Al₂NiRhTh in P4/nmm; DFT (LDA); net spin moment 0.0 Bohr magnetons per atom
CoLa₂LiO₆ in R3̄; DFT-r2SCAN; net spin moment 0.2 Bohr magnetons per atom
Sc2HfN3 in P-3m1; DFT-r2SCAN; net spin moment 0.0 Bohr magnetons per atom
RbLiHfS3 in Cmcm; DFT-r2SCAN; net spin moment 0.0 Bohr magnetons per atom
Mo3N4 in R-3m; r2SCAN+rVV10; net spin moment 0.0 Bohr magnetons per atom
Ir₄O₁₈PbSr₅ in P1; DFT-r2SCAN; net spin moment 0.0 Bohr magnetons per atom
CuO₈TmW₂ in P2/c; DFT-HSE06 (remark: 4f moments left out); net spin moment 0.0 Bohr magnetons per atom
AlHf in P4/mmm; DFT-r2SCAN; net spin moment 0.0 Bohr magnetons per atom